{"compound": "Ru2NaKO6", "space_group": "C2/c", "system": "Cs_K, 1 in 4", "method": "r2SCAN", "remark": "not the ground state; doubtful: two programs disagree under PBEsol", "substitutional energy [eV]": 0.3}
{"compound": "Ti2SnN", "system": "(11-20) film, about 8 Å thick (on the ordered crystal's own axes), with Si for the outermost Sn", "method": "vdW-DF-cx", "magnetization M [μB/atom]": 0.0}
{"compound": "Ga2NP", "space_group": "Cm", "system": "(010) face, 5.3 Å film", "method": "HSE06", "surface energy σ [J/m2]": 0.8}
{"compound": "NbLaSr2N4", "space_group": "Pmn2_1", "system": "neutral La_i, 32-atom cell, from the pure elements", "method": "SevenNet-0 (machine-learned potential)", "defect formation enthalpy ΔHf [eV]": 1.0}
{"compound": "Ni2B (dinickel boride)", "space_group": "I4/mcm", "system": "Fe_Ni, 1 in 16", "method": "LDA", "DOS within ~0.4 eV of EF [states/eV per atom]": 0.685, "spin polarisation near the Fermi level [%]": -8.75, "total magnetic moment per cell [μ_B]": 2.18, "maximum atom-resolved spin moment [μ_B]": 1.618}
{"compound": "SnInI3", "space_group": "C2/m", "system": "(110) face, 4.3 Å film", "method": "HSE06", "EA [eV]": 3.1}
{"compound": "Hf2IrCo2", "space_group": "P4/mbm", "system": "(100) surface, 9.9 Å film", "method": "HSE06", "E_vac − EF [eV]": 3.3}
{"compound": "Al3As2Sb", "space_group": "Pm", "system": "neutral v_Sb (site 1 of 2), 48-atom cell", "method": "r2SCAN+D4", "total magnetic moment per cell [μ_B]": 1, "maximum atom-resolved spin moment [μ_B]": 0.128}
{"compound": "GaCuSeTe", "space_group": "I2_12_12_1", "method": "PBEsol", "formation enthalpy [eV per atom]": -0.3}
{"compound": "Fe3Zr2Si", "space_group": "P6_3/mmc", "method": "r2SCAN+rVV10", "magnetization M [μB/atom]": 0.7}
{"compound": "CoMg7Zn", "space_group": "P-6", "method": "r2SCAN", "density ρ [g/cm^3]": 2.829, "average nearest-neighbour interatomic distance [angstrom]": 2.741, "unit-cell parameter a [angstrom]": 7.939, "c [angstrom]": 3.167, "mean Zn–neighbor distance (11 nearest neighbors) [angstrom]": 2.951, "mean Mg–neighbor distance (11 nearest neighbors) [angstrom]": 3.030}
{"compound": "ZnCuBa2", "space_group": "P6_3/mmc", "method": "PBEsol", "formation enthalpy [eV per atom]": -0.1}